We ran r2SCAN+rVV10 on one HF molecule in organosilicate glass (SiCOH) with CH3/Si = 1 (Si22C22O33H66 model) (at one cell's lowest site, centred 2.32 Å from the nearest atom of the undisturbed glass, closest contacts H to O 1.62 Å and F to H 2.47 Å, at rest) (remark: the glass is a bond-switching model) and found that its QTAIM charge of the molecule is -0.05 e, its guest molecule bond length is 0.960 Å, its maximum host-atom displacement is 0.38 Å and its ΔE_strain of the amorphous host is 0.06 eV. When one HF molecule in amorphous SiO2 with one OH group per six Si atoms (Si36O75H6 model) (saddle-point configuration at one amorphous cell's Si9O9 ring bottleneck, nearest atom 2.63 Å from the center in the gas-free matrix, minimum penetrant–matrix distance H–O 1.72 Å) is calculated with r2SCAN+rVV10 (remark: the glass is a bond-switching model; a lower path may be missing), the QTAIM charge of the molecule is -0.03 e, the guest molecule bond length is 0.946 Å, the maximum host-atom displacement is 0.89 Å and the ΔE_strain of the amorphous host is 0.09 eV. When one triplet O2 molecule in fluorosilicate glass (SiOF) with 7% F (modelled as Si36F8O68) (at one cell's bottleneck, in a ring of 7 Si and 7 O atoms, centred 2.06 Å from the nearest atom of the undisturbed glass, closest contact O to O 2.57 Å, at the transition state) is calculated with r2SCAN+rVV10 (remark: the glass is a bond-switching model; the search can miss sites where the gas takes an electron or reacts), the QTAIM charge of the molecule is -0.03 e, the molecular spin population as a fraction of that of the isolated molecule is 0.98, the guest molecule bond length is 1.226 Å, the maximum host-atom displacement is 0.55 Å and the ΔE_strain of the amorphous host is 0.24 eV. When one HCl molecule in amorphous hydrogenated silicon carbonitride (a-SiCN:H) containing 21 at.% hydrogen (Si46N32C26H28 model) (most stable site in a single supercell, center 2.26 Å from the nearest unperturbed host atom, shortest guest–host distance d(H–C) = 1.90 Å, static) is calculated with r2SCAN+rVV10 (remark: the glass is a bond-switching model; for the intact gas, which may also react with the glass), the QTAIM charge of the molecule is -0.08 e, the guest molecule bond length is 1.343 Å, the maximum host-atom displacement is 0.19 Å and the ΔE_strain of the amorphous host is 0.14 eV.